DFT results

formula; space group; functional; result; measured
LaIO4; Cc, #9; r²SCAN+rVV10; volume per atom 15.3 A^3/atom; -
scandium(II) iodide; P-3m1, #164; r²SCAN+rVV10, for the best-conducting or the mean polarisation; lowest plasmon energy for the most conductive or the average polarisation 1.63 eV; -
sodium vanadium trioxide; R-3, #148; PBEsol; total (electronic + ionic) dielectric constant 19.9; NaVO3 (C2/c): static permittivity = 17 (single crystal, along c)
yttrium ruthenium hydride YRuH3; Cmcm, #63; r²SCAN with the coupling to phonons; electronic heat capacity coefficient γel (r2SCAN functional) 5.75 mJ/(mol K²); -